DFT results

PbMg7Sc16O32 (P-43m) | DFT (r2SCAN) | Debye velocity v_D: 4.77 km s⁻¹ | highest acoustic velocity v_max over all propagation directions: 8.27 km s⁻¹ | slowest speed of sound in any crystal direction: 3.77 km s⁻¹ | acoustic impedance Z (polycrystal): 31.1 MRayl | minimum lattice thermal conductivity at 300 K (Cahill model): 1.33 W m⁻¹ K⁻¹
LaP7 (P21/c) | hybrid DFT (HSE06) | calculated direct band gap: 1.56 eV | mass density: 3.64 g cm⁻³; vs lab value: density 3.67 g/cm³ (single crystal, X-ray diffraction)
LaNi2GeAs (P4/nmm), (112) facet | RPBE | DFT (RPBE) adsorption energy for H*: -0.43 eV | adsorption energy of CH3 calculated with the RPBE functional: 0.70 eV | RPBE adsorption energy difference ΔE_H − ΔE_CH3: -1.14 eV
Ag8In8Te7Se8Cl (C2) | DFT (PBEsol) | formation energy: -0.28 eV per atom